Ag5Al (Cm); PBEsol; DOS within ~0.4 eV of E$_F$ 0.255 states/eV per atom
(110) ZnCo$_2$Ge surface (P4/mmm, tetragonal), thickness t = 10.0 Å; r2SCAN+rVV10; WF 4.9 eV
β-KP$_2$BiSe$_6$, neutral Se-on-Bi antisite defect, simulation box of 40 atoms; r²SCAN; net spin magnetization integrated over the cell 1 μB; maximum site-projected spin moment 0.230 μB
Ca$_2$RbCsAs$_2$ (P4mm, tetragonal); r2SCAN+rVV10; cell volume per atom 36 A^3/atom
TiEuO$_3$Cl (C2/m, monoclinic); PBEsol; enthalpy of formation -2.9 eV/atom
Fe5Al8 (I-43m), Au substituting for Fe (12-fold site), 1 in 10; r2SCAN+rVV10; DOS within ~0.4 eV of E$_F$ 0.400 states/eV per atom; spin polarisation in the vicinity of the Fermi level -28.68 %; net spin magnetization integrated over the cell 15.27 μB; maximum site-projected spin moment 2.356 μB
(110) tetragonal GeP surface (I4mm, tetragonal), thickness t = 7.5 Å; BEEF-vdW; DOS within ~0.2 eV of E$_F$ 0.419 states/eV per atom
(110) Sn$_2$CaS$_3$ surface (I4/mmm, tetragonal), thickness t = 11.4 Å; HSE06; average nearest-neighbor distance 2.624 Å; slab thickness between the outermost nuclei 9.036 Å; minimum atomic pair distance r$_{min}$ 2.545 Å
In$_2$Te (Cmcm, orthorhombic); LDA; DOS within ~0.4 eV of E$_F$ 0.330 states/eV per atom
Pb2Sn4S3Se3 (P-3m1), Cl substituting for Se (next to 6 Sn), 1 in 9; LDA; calculated E$_{LUMO}$ − E$_{HOMO}$ 0.000 eV
Sn$_4$InNi$_2$Y$_4$ (P-1, triclinic), neutral Sn-site vacancy (3-fold site), supercell size: 33 atoms, reference: pure elements; vdW-DF-cx (remark: doubtful: it includes the strain energy of another functional's geometry); energy of formation 3.0 eV
Sc2Te3 (C2/m); PET-MAD-S 1.6 (machine-learned potential) (remark: without LO-TO splitting); ω$_{max}$(Γ) 267 cm⁻¹
CuAlSTe (Cc), (010) surface, 11.9 Å film; HSE06; calculated bandgap energy 2.1 eV
HgCdS$_2$, slab model of the (100) surface, slab thickness ca. 10 Å, Miller indices {110} in the underlying cubic lattice, Te substitution at the outermost S positions; LDA; E$_{vac}$ − E$_{VBM}$ 4.9 eV
Pt4AgCu5, (101) film, about 8 Å thick ({501} on the underlying tetragonal axes), with Co for the outermost Cu; HSE06; DOS within ~0.2 eV of E$_F$ 0.350 states/eV per atom; spin polarisation in the vicinity of the Fermi level -3.97 %; maximum site-projected spin moment 2.346 μB
Mo$_2$Se$_3$Te (P-1, triclinic); HISS; DOS within ~0.4 eV of E$_F$ 0.124 states/eV per atom
Pb$_3$Mg$_2$Se$_3$S$_2$ (Imm2, orthorhombic); r²SCAN; onset of the high-absorption region (α ≥ 10/μm) 2.216 eV; spectral reflectance at 589 nm 38.01 %; RI at 589 nm 4.189; extinction coefficient k at 589 nm 0.324; RI at 193 nm 1.461; extinction coefficient k at 193 nm 1.689
Ba2CN2Br2 (C2/m), S substituting for Br, 1 in 8; r²SCAN; net spin magnetization integrated over the cell 1 μB; maximum site-projected spin moment 0.781 μB
CaPdO3 (P6322); PBEsol; cell volume per atom 13 A^3/atom
CsAc2F7 (Cmmm), (100) surface, 3.9 Å film; r²SCAN; specific surface energy 0.5 J/m^2
V$_3$Zr$_3$HfN$_7$ (R3m, rhombohedral), Sn dopant on a vanadium site (site 1 of 3), 16.7% Sn substitution; r²SCAN; relative change in volume per atom 7.713 %
Mn2NiO8 (P-3); HISS; net spin moment 0.2 μ_B/atom
NbInSr$_2$O$_6$ (P2$_1$/c, monoclinic); r2SCAN+D3(BJ)-ATM (remark: doubtful: it includes the strain energy of another functional's geometry); enthalpy of formation -2.9 eV/atom
Fe2Ir2O7 (Fd-3m); PET-OMat-S (machine-learned potential) (remark: not the ground state); cell volume per atom 11 A^3/atom